Calculated properties

Calculations on V_Ni^{0} (site 4 of 4) in monoclinic La3Ni8Sn (Cm, #8) (36-atom host supercell) with MVS yield a DOS within ~0.4 eV of EF of 0.726 states/eV per atom.

With r²SCAN, we obtain for the (10-10) surface of MgYAl (P-62m) (19.0 Å film) a surface energy of 1.42 J m⁻².

With MACE-MPA-0 (machine-learned potential), we obtain for Cu_Zn in tetragonal MgCd2Zn2O5 (I-4m2, #119) (1/10 substitution) a substitutional energy of 2.29 eV.

With LAK, we obtain for the (001) facet of orthorhombic Pb2CdS3 (Immm, #71) (6.1 Å thin film) an E_vac − E_VBM of 4.37 eV.